DFT results

We ran LAK on r2SCAN geometries on an O atom (bonded to 1 In, 1 Ga and 1 Zn; to 2 In, 1 Ga and 1 Zn without the defect; 3.17 Å from the defect) at interstitial H (charge +1; as a hydroxyl; nearest metals Zn at 2.4 Å, In at 2.6 Å, In at 2.7 Å, Zn at 2.9 Å and Zn at 3.0 Å) in a-InGaZnO4 obtained at a quenching rate of 3 K ps⁻¹ (remark: such values missed their lab check; a learned potential made the glass) and found that its quadrupole coupling C_Q of ¹⁷O is 4.92 MHz.
We ran r2SCAN on an O atom (bonded to 3 In and 1 Zn; 2.58 Å from the defect) at interstitial H (charge +1; as a hydroxyl; nearest metals In at 2.6 Å, In at 2.6 Å, In at 2.7 Å, In at 3.1 Å and In at 3.3 Å) in a-InGaZnO (In:Ga:Zn = 3:1:2) (remark: such values missed their lab check; a learned potential made the glass; the sign means little, as η is near 1) and found that its quadrupole coupling C_Q of ¹⁷O is -1.27 MHz and its field-gradient asymmetry η is 0.94.
When a C atom (bonded to H, O and C, and to 2 Mo of the surface) of intact adsorbed butanal on bare Mo(110) (coverage 0.89 per nm²) is calculated with RPBE ΔSCF on r2SCAN+rVV10 geometries (remark: its lab check passed, but had no case like this), the core-level C 1s binding energy (from the Fermi level, calibrated to one measured line) is 285.52 eV.
When the gas-phase dissociation Ir(hfac)(CO) → Ir(CO) + hfac (hfac: hexafluoroacetylacetonato) is calculated with PBE0-D3(BJ)//ωB97X-D3(BJ) (remark: not checked against measurements), the bond dissociation energy at 0 K is 3.75 eV.
When antipolar orthorhombic (Pbca) Hf0.5Zr0.5O2 with Al on 6.25% of the cation sites, Ge on 3.12% of the cation sites and compensating vacancies on 1.56% of the O sites (stress-free, one quasi-random Zr15Hf14Al2GeO63 cell) is calculated with LDA (remark: not checked against measurements), the energy relative to the polar Pca21 phase is 9.8 meV per formula unit.
When the nearest metal to an H on metal at an O vacancy holding one H (charge -1; with two electrons trapped on metals) in amorphous indium zinc oxide with an atomic In:Zn ratio of 1:3 is calculated with HSE06 ΔSCF on r2SCAN geometries (remark: not checked against measurements; a learned potential made the glass; without the cell's charged background, about 0.2 eV higher per unit of positive charge; most sites may ionize in a larger cell; some sites include a lasting rearrangement of the glass; most sites are probably less stable than at charge +1), the core-level Zn 2p binding-energy shift (relative to its element's mean in the defect-free film, mean over 8 sites where that is Zn) is 0.09 eV, the core-level Zn 2p binding-energy shift (relative to its element's mean in the defect-free film, lowest of 8 sites where that is Zn) is -0.30 eV and the core-level Zn 2p binding-energy shift (relative to its element's mean in the defect-free film, highest of 8 sites where that is Zn) is 0.62 eV.
We ran optB88-vdW//rev-vdW-DF2 on the reaction Ti(N(CH3)2)2Cl* → Ti(N(CH3)2)Cl* + N(CH3)2* on Si-terminated C54-TiSi2(111) (remark: the same calculation in rev-vdW-DF2 missed its lab check) and found that its activation barrier from the adsorbed reactant is 0.05 eV.
When antisite mixing between the sublattices of LiAl intermetallic (space group Fd-3m) (long-range order parameter S = 0.00, with 1 fully ordered and 0 fully disordered) is calculated with PBEsol (remark: a cell changed shape, which a film might not allow), the density of states at the Fermi level is 0.32 states/(eV atom) and the energy above the perfect crystal is 0.077 eV/atom.